crystal	symmetry	functional	remark	result
BaP	P-62m	r2SCAN+rVV10	-	highest phonon frequency 438 cm-1; mean phonon frequency 147 cm-1; Debye temperature of the mean phonon frequency 281 K; widest phonon gap 124 cm-1; zero point energy 27.3 meV/atom; isochoric specific heat at 298 K 0.281 J/(g K)
AgTe3	Im-3m	r2SCAN+rVV10	-	highest phonon frequency 135 cm-1; mean phonon frequency 85 cm-1; Debye temperature of the mean phonon frequency 164 K; widest phonon gap 0 cm-1; zero point energy 15.9 meV/atom; isochoric specific heat at 298 K 0.200 J/(g K)
Al3CuPr	I4mm	r²SCAN	-	highest phonon frequency 348 cm-1; mean phonon frequency 207 cm-1; Debye temperature of the mean phonon frequency 398 K; widest phonon gap 22 cm-1; zero point energy 38.5 meV/atom; isochoric specific heat at 298 K 0.398 J/(g K)
InCuY	P-62m	r²SCAN	-	highest phonon frequency 198 cm-1; mean phonon frequency 125 cm-1; Debye temperature of the mean phonon frequency 240 K; widest phonon gap 0 cm-1; zero point energy 23.3 meV/atom; isochoric specific heat at 298 K 0.271 J/(g K)
In2Mn3Cl8	C2/m	r2SCAN+U+rVV10	-	highest phonon frequency 284 cm-1; highest longitudinal phonon frequency at gamma 281 cm-1; mean phonon frequency 136 cm-1; Debye temperature of the mean phonon frequency 261 K; widest phonon gap 0 cm-1; zero point energy 25.3 meV/atom
PtScP	Pnma	r²SCAN	may be too low, without LO-TO splitting	highest phonon frequency 383 cm-1
InSc3S6	R3	r²SCAN	-	highest phonon frequency 392 cm-1; highest longitudinal phonon frequency at gamma 392 cm-1; mean phonon frequency 211 cm-1; Debye temperature of the mean phonon frequency 404 K; widest phonon gap 0 cm-1; zero point energy 39.2 meV/atom
Pd20Te7	R-3	r²SCAN	-	highest phonon frequency 190 cm-1; mean phonon frequency 109 cm-1; Debye temperature of the mean phonon frequency 210 K; widest phonon gap 0 cm-1; zero point energy 20.3 meV/atom; isochoric specific heat at 298 K 0.217 J/(g K)
ullmannite-type PdSbS	P213	r²SCAN	-	highest phonon frequency 296 cm-1; mean phonon frequency 165 cm-1; Debye temperature of the mean phonon frequency 317 K; widest phonon gap 44 cm-1; zero point energy 30.7 meV/atom; isochoric specific heat at 298 K 0.271 J/(g K)
Cu3In2(PO4)4	P21/c	r²SCAN	-	highest phonon frequency 1195 cm-1; highest longitudinal phonon frequency at gamma 1195 cm-1; mean phonon frequency 469 cm-1; Debye temperature of the mean phonon frequency 899 K; widest phonon gap 212 cm-1; zero point energy 87.1 meV/atom
TiS2O6	P21/c	r2SCAN+U	-	highest phonon frequency 1074 cm-1; highest longitudinal phonon frequency at gamma 1069 cm-1; mean phonon frequency 441 cm-1; Debye temperature of the mean phonon frequency 846 K; widest phonon gap 112 cm-1; zero point energy 82.1 meV/atom
CrFeF6	R-3	r2SCAN+U	-	highest phonon frequency 667 cm-1; highest longitudinal phonon frequency at gamma 667 cm-1; mean phonon frequency 316 cm-1; Debye temperature of the mean phonon frequency 606 K; widest phonon gap 55 cm-1; zero point energy 58.7 meV/atom